Simulation summary

| formula | functional | energy from the start [eV] |
|---|---|---|
| Si: silicon with 2 B added and 4 Si removed, in charge state −1, structure 34e637 | PBEsol | -3.22 |